Simulation summary

Formula; Space group; Theory; Electronic density of states near the Fermi level (within about 0.4 eV) [states/eV per atom]
LaBC; I4mm, no. 107; r²SCAN; 0.379
SrPtSi; P2_13, no. 198; AM05; 0.251